Computed values

formula	symmetry	case	functional	remark	result
Ba2 Bi2 O2 S3	C2/m	-2.25% biaxial strain in (100), no Poisson relaxation	DFT (r2SCAN)	-	lowest optical phonon at the zone centre (negative if imaginary) 49.15 cm⁻¹; mean electronic relative permittivity 6.988; long-wavelength refractive index (mean over directions) 2.644
Hf1 Mn3 Ti2 V6	Immm	under biaxial strain of -3.6% in the (001) plane	DFT (PBEsol)	-	lowest optical phonon at the zone centre (negative if imaginary) 137.2 cm⁻¹
Cd1 Se3 Te1 Zn3	P3m1	-	DFT (PBEsol)	-	lowest optical phonon at the zone centre (negative if imaginary) 26.76 cm⁻¹
Ag1 C1 Ir1 Sr2	P4/mmm	-	MACE-MPA-0 (machine-learned potential)	-	lowest optical phonon at the zone centre (negative if imaginary) 37.22 cm⁻¹
MnRh2Al3	P4/mmm	+1.5% biaxial strain in the (001) plane	DFT (r2SCAN)	-	lowest optical phonon at the zone centre (negative if imaginary) 115.6 cm⁻¹
Mo1 Nb3 W4	Cm	under biaxial strain of +1.5% in the (001) plane	PET-MAD-S 1.6 (machine-learned potential)	-	lowest optical phonon at the zone centre (negative if imaginary) 121.5 cm⁻¹
orthorhombic WSnO$_{4}$	-	under biaxial strain of +2.25% in the (100) plane	hybrid DFT (HSE06)	-	lowest optical phonon at the zone centre (negative if imaginary) -57.26 cm⁻¹
Ag4 O1 Se1	P4mm	-	MACE-MPA-0 (machine-learned potential)	-	lowest optical phonon at the zone centre (negative if imaginary) 25.63 cm⁻¹
Cu1 Li1 Sc2 Se4	I$\bar{4}$2m	-	DFT (PBEsol)	-	lowest optical phonon at the zone centre (negative if imaginary) 51.00 cm⁻¹
Li2 Se3 Si1	Cc	-	DFT (r2SCAN)	-	lowest optical phonon at the zone centre (negative if imaginary) 60.63 cm⁻¹; mean electronic relative permittivity 4.688; long-wavelength refractive index (mean over directions) 2.165
NbCu	P4/mmm	-	PET-MAD-S 1.6 (machine-learned potential)	-	lowest optical phonon at the zone centre (negative if imaginary) 178.8 cm⁻¹
Au2 Cu1 Sn1	R3m	-1.5% biaxial strain in (10$\bar{1}$0), no Poisson relaxation	DFT (r2SCAN)	-	lowest optical phonon at the zone centre (negative if imaginary) 81.43 cm⁻¹
Al1 Cd3 O6 Sc1	R3m	at 16 GPa	DFT (PBEsol)	-	lowest optical phonon at the zone centre (negative if imaginary) -46.28 cm⁻¹
AgNaCdSiS4	I-4	-	hybrid DFT (HSE06)	-	lowest optical phonon at the zone centre (negative if imaginary) 46.62 cm⁻¹
Cu1 Ir1 Pt2	Pmmm	-	DFT (PBEsol)	-	lowest optical phonon at the zone centre (negative if imaginary) 98.30 cm⁻¹
Au1 Hf4 Ir1	P4/mmm	-	PET-OMat-S (machine-learned potential)	-	lowest optical phonon at the zone centre (negative if imaginary) 61.22 cm⁻¹
SnMoTe4	Pmmn	-	r²SCAN+rVV10	-	lowest optical phonon at the zone centre (negative if imaginary) 26.68 cm⁻¹
Ga1 Hf2 Sb3	P$\bar{4}$m2	-	DFT (PBEsol)	-	lowest optical phonon at the zone centre (negative if imaginary) 78.49 cm⁻¹
ordered LaAl$_{0.25}$Ga$_{0.75}$	Cm	under biaxial strain of -2% in the (001) plane	DFT (r2SCAN)	-	lowest optical phonon at the zone centre (negative if imaginary) 69.45 cm⁻¹
Co1 Te5	P2/m	-	PET-OMat-S (machine-learned potential)	doubtful	lowest optical phonon at the zone centre (negative if imaginary) -42.11 cm⁻¹
Al3 Rh2 Ti1	P4/mmm	-	DFT (PBEsol)	-	lowest optical phonon at the zone centre (negative if imaginary) 116.6 cm⁻¹; resistivity from phonons at 300 K (in the basal plane) 16.47 μΩ cm; resistivity from phonons at 300 K (along c) 19.22 μΩ cm; electron-phonon coupling constant λ 0.214; electrons' mean free path at 300 K 10.96 nm
Ca2 S1 Se2 Sr1	Immm	under biaxial strain of -3.6% in the (001) plane	DFT (PBEsol)	-	lowest optical phonon at the zone centre (negative if imaginary) 109.3 cm⁻¹; mean electronic relative permittivity 5.684; long-wavelength refractive index (mean over directions) 2.384
Al4 Ir2 Ti1	R$\bar{3}$m	-	DFT (PBEsol)	-	lowest optical phonon at the zone centre (negative if imaginary) 84.99 cm⁻¹
Ga3 N7 Sc4	R3m	-	PET-OMat-S (machine-learned potential)	-	lowest optical phonon at the zone centre (negative if imaginary) -110.2 cm⁻¹